At the r²SCAN+rVV10 level, PbZnF₄ in Cmc2₁ (remark: doubtful) shows a direction-averaged hole mass mh (harmonic mean) of 2.149 m_0.
According to DFT-PBE, InGa3O6 in Cm (-1% uniaxial strain along [100]) (remark: doubtful) has a direction-averaged hole mass mh (harmonic mean) of 3.443 m_0.